BEEF-vdW gives Ti2AlN (titanium aluminum nitride) (R3m) (remark: doubtful: it includes the strain energy of another functional's geometry) a formation energy of -1.11 eV per atom. PET-OMat-S (machine-learned potential) predicts that Cs2LaBiS4 (cesium lanthanum bismuth sulfide) (P2/m) has a formation energy of -1.34 eV per atom. PET-OMat-S (machine-learned potential) predicts that K2Pt3Se4 (Fmmm) has a formation energy of -0.66 eV per atom. HSE predicts that NbPdGe (P63mc) (remark: doubtful: it includes the strain energy of another functional's geometry) has a formation energy of -0.51 eV per atom. r²SCAN gives BeGa2Te3Se (P1) a formation energy of -0.50 eV per atom. PET-OMat-S (machine-learned potential) predicts that LaYCoNiSe6 (R3) has a formation energy of -0.97 eV per atom. RPA@r2SCAN gives S3 Se1 Sn1 Ta1 (P3m1) a formation energy of -0.80 eV per atom. SCAN predicts that Ge4 Si2 Ta3 (C222) (remark: doubtful: it includes the strain energy of another functional's geometry) has a formation energy of -0.29 eV per atom. GGA-PBEsol gives InGaAlSb3 (indium gallium aluminum antimonide) (Cmc21) a formation energy of -0.09 eV per atom. HSE predicts that Sb2Te5 (Fdd2) (remark: doubtful: it includes the strain energy of another functional's geometry) has a formation energy of 0.02 eV per atom. mBEEF gives intermetallic ZrPtPd2 (P4/mmm) a formation energy of -1.01 eV per atom. SevenNet-0 (machine-learned potential) gives Ca6 F1 N1 Sn2 (Fm-3m) a formation energy of -1.29 eV per atom.